When S on O's site next to Zr on Hf's site in monoclinic HfO2 [P21/c] (charge -1, spin 1/2, on the O site with 3 Hf at a mean 2.08 Å, about C1 symmetry, nucleus: S with 3 Hf at 2.37 to 3.06 Å, 1 Zr at 2.40 Å and 2 O at 2.68 to 2.70 Å, part of the defect, 2.4 Å from the atom with the most spin) is calculated with DD-PBE0 on HSE06 geometries, the ³³S quadrupolar coupling constant C_Q is -7.52 MHz and the spin-up minus spin-down electron count in the atom's Voronoi cell is 0.020 electrons.
When C on Si's site next to S on O's site in α-quartz SiO2 [P3221] (charge -1, spin 1/2, about C1 symmetry, nucleus: S with 1 Si at 1.97 Å, part of the defect, 3.05 Å from the atom with the most spin) is calculated with HSE (remark: a lower, rearranged state exists), the ³³S quadrupolar coupling constant C_Q is -17.3 MHz, the EFG asymmetry parameter η is 0.07, the spin-up minus spin-down electron count in the atom's Voronoi cell is 0.004 electrons, the site-projected net spin of s character (PAW sphere) is 0.001 electrons and the spin-up minus spin-down p occupation in the atom's PAW sphere is 0.002 electrons.